| compound | space group | system | method | result |
|---|---|---|---|---|
| Rb3CrTe4 | I-43m | biaxially strained by -0.5% in the (001) plane | r²SCAN | net magnetic moment 0.1 μB per atom |
| CaMgAuSi2 | I-4m2 | cell parameters taken from SrMgAuSi2 | r2SCAN+rVV10 | density of states within about 0.2 eV of the Fermi level 0.209 states/eV per atom |
| Ti3Co2Al3 | P-62m | - | PET-OMat-S (machine-learned potential) | elastic constant C44 72.84 GPa; Poisson's ratio (Hill average) 0.277; longitudinal speed of sound in a polycrystal 6.719 km/s; transverse speed of sound in a polycrystal 3.730 km/s; elastic Debye temperature 505.0 K |
| ordered Hg0.25Cd0.75S0.875Se0.125 | P3m1 | cell parameters taken from Pb2Cd6S7Se | r²SCAN | calculated smallest direct gap 0.451 eV |